[DFT (PBEsol)] BaAuIn₂Ge (space group I4mm), neutral point defect In_Au, 25-atom supercell: density of states within about 0.4 eV of the Fermi level = 0.326 states/eV per atom
[DFT (r2SCAN)] Ca2Pd4SnGe3 (space group C222), Zn substituting for Ge (4-fold site), 1 in 9: density of states within about 0.4 eV of the Fermi level = 0.453 states/eV per atom
[r2SCAN+SOC] MgNi₂In₄ (space group R-3m), point defect Co_Ni, 1-in-8 replacement: density of states within about 0.4 eV of the Fermi level = 0.503 states/eV per atom
[DFT (r2SCAN)] NbSn₅ (space group Pmma): density of states within about 0.4 eV of the Fermi level = 0.431 states/eV per atom
[DFT (r2SCAN)] yttrium ruthenate pyrochlore, point defect Sn_Y, 1-in-8 replacement: density of states within about 0.4 eV of the Fermi level = 0.222 states/eV per atom, spin polarisation near the Fermi level = -99.01 %, net spin moment of the cell = 15 μB, largest spin moment on one atom = 1.306 μB
[BEEF-vdW] Sr₃Pt₇Au₂ (space group C2/m), point defect Cd_Au, 1-in-6 replacement: density of states within about 0.4 eV of the Fermi level = 0.511 states/eV per atom
[optB88-vdW] Mg₇Sn (space group I4/mmm), point defect Bi_Sn, 1-in-9 replacement: density of states within about 0.4 eV of the Fermi level = 0.385 states/eV per atom
[PBEsol+SOC] Nb₂CuSn (space group P4/mmm): density of states within about 0.4 eV of the Fermi level = 0.502 states/eV per atom
[optB88-vdW] Ta₅NbC₆ (space group P-3m1), neutral point defect V_C (site 2 of 3), 48-atom supercell: density of states within about 0.4 eV of the Fermi level = 0.335 states/eV per atom
[DFT (r2SCAN)] Nb₆Ta₅Ti (space group Immm): density of states within about 0.4 eV of the Fermi level = 1.411 states/eV per atom
[EV93] NbNi₅ (space group F-43m), point defect Au_Ni (16-fold site), 20% Au doping: density of states within about 0.4 eV of the Fermi level = 0.770 states/eV per atom
[optB86b-vdW] Sn2GeSi (space group P63mc): density of states within about 0.4 eV of the Fermi level = 0.231 states/eV per atom
[hybrid DFT (HSE06)] Sc2PN (space group P4/mmm): density of states within about 0.4 eV of the Fermi level = 0.039 states/eV per atom
[DFT (PBEsol)] Sc₅Ag₄Al (space group P4/mmm), neutral point defect Sc_Ag (14-fold site), 40-atom supercell: density of states within about 0.4 eV of the Fermi level = 1.022 states/eV per atom
[DFT (r2SCAN)] Sr2IrN2 (space group I4/mmm), neutral Sr vacancy, 25-atom cell: density of states within about 0.4 eV of the Fermi level = 0.525 states/eV per atom
[DFT (r2SCAN)] Ti₂TaGe₆ (space group C222): density of states within about 0.4 eV of the Fermi level = 0.324 states/eV per atom, shear modulus (Hill average) = 110.5 GPa, Young's modulus (Hill average) = 262.1 GPa, Poisson's ratio (Hill average) = 0.186, longitudinal speed of sound in a polycrystal = 5.872 km/s, transverse speed of sound in a polycrystal = 3.647 km/s
[mBEEF] MgGa (space group P-6m2), In substituting for Ga, 1 in 18 (remark: doubtful): density of states within about 0.4 eV of the Fermi level = 0.337 states/eV per atom
[SG4] CoCu₄NiAl₆ (space group P2/m) (remark: doubtful): density of states within about 0.4 eV of the Fermi level = 0.283 states/eV per atom
[hybrid DFT (HSE06)] HfPd₂Ag (space group P4/mmm), neutral point defect V_Ag, 32-atom supercell: density of states within about 0.4 eV of the Fermi level = 0.283 states/eV per atom
[DFT (r2SCAN)] CeCoGe₃ (space group I4mm), point defect Zr_Ce, 1-in-5 replacement: density of states within about 0.4 eV of the Fermi level = 1.577 states/eV per atom
[r2SCAN+rVV10] NbW₃S₄Se₄ (space group P-6m2), neutral point defect V_S (next to 3 W), 36-atom supercell: density of states within about 0.4 eV of the Fermi level = 0.260 states/eV per atom
[TM] Ba4PdAg3 (space group Pmm2), In substituting for Pd, 1 in 4: density of states within about 0.4 eV of the Fermi level = 0.746 states/eV per atom
[DFT (PBEsol)] Y₄Pd₂Ag (space group R-3m), point defect Co_Pd, 1-in-8 replacement: density of states within about 0.4 eV of the Fermi level = 0.851 states/eV per atom
[DFT (PBEsol)] Co₆PdPt₃Ni₆ (space group Fmm2): density of states within about 0.4 eV of the Fermi level = 1.256 states/eV per atom, spin polarisation near the Fermi level = -62.83 %, largest spin moment on one atom = 1.809 μB, energy of mixing from Co3Pt2Ni3 and Co3Pd2Ni3 in the Pmmm structure = -1.992 meV/atom